DFT results

With transition-state theory on optB88-vdW//r2SCAN+rVV10, we obtain for the reaction O-H* + MoCl5 → O-MoCl4* + HCl on amorphous SiO2 with 4.1×10¹⁴ OH/cm² (supercell area 1.45 nm², p_gas = 10 Pa) (remark: r2SCAN+rVV10 missed its lab check on sticking probabilities; a lower path may exist; one patch of a glass that a learned potential made; the slab has a lower form) a log10 of the site-normalised net rate (s⁻¹) at 150 °C, parallel reactions not considered of 4.2, a log10 of the site-normalised net rate (s⁻¹) at 250 °C, parallel reactions not considered of 4.1, a log10 of the site-normalised net rate (s⁻¹) at 350 °C, parallel reactions not considered of 3.9 and a log10 of the site-normalised net rate (s⁻¹) at 450 °C, parallel reactions not considered of 3.5.